Calculated properties

formula & symmetry & case & functional & remark & relative energy vs. the C2 ordering with 46% heteroatomic pairs [meV/atom] \\
\hline
ordered AgBS$_{1.5}$Se$_{0.5}$ & C2 & ordering with C2 symmetry, 54% of pairs unlike & DFT-r2SCAN & doubtful: a label or description may not fit the structure that was computed & 0.007 \\